Calculated properties

r2SCAN run on (100) tetragonal intermetallic Zr8Cu surface (space group I4/mmm, no. 139), 9.5 Å slab finished: work function = 3.4 eV
PBEsol run on HfTi7N8 (space group C2/m), O substituting for N (site 2 of 4), 12.5% O finished: density of states within about 0.4 eV of the Fermi level = 0.411 states/eV per atom
PBEsol run on (10-11) rhombohedral intermetallic Pt2Ag3 surface (space group R-3m, no. 166), 9.6 Å slab finished: density of states within about 0.2 eV of the Fermi level = 0.525 states/eV per atom
GAM run on NaCa2AgBr6 (space group R3), Lu substituting for Ca (site 1 of 2), 1 in 6 (remark: doubtful: it includes the strain energy of another functional's geometry) finished: substitution energy = 2.4 eV